crystal	system	functional	remark	result
a free-standing (100) film of 8 cation layers cut from tetragonal (P42/nmc) HfO2	indexed on a 3.6 × 3.6 × 5.2 Å cell, with 1 × (O replaced by 2 F) on each face per 37 Å² cell	r²SCAN+rVV10	not checked against measurements; it may have no barrier to the lower form; only metastable	effective co-ordination number of cation layer 7, counting inwards from the face whose vacuum level is higher 7.0; effective co-ordination number of cation layer 8, counting inwards from the face whose vacuum level is higher 5.8
substrate-free Hf$_{0.5}$Zr$_{0.5}$O$_{2}$ film with a thickness of 8 cation layers, cut parallel to the (101) plane of the polar Pca21 crystal	polar axis c, Hf and Zr in alternate planes, in-plane lattice relaxed, with areas as cut, with 1 × (OH⁻ added on the positive face and H⁺ added on the negative face) per 37 Å² cell	r²SCAN+rVV10	not checked against measurements	CN_eff (cation layer 7 from the polarization's positive face) 6.3; CN_eff (cation layer 8 from the polarization's positive face) 5.2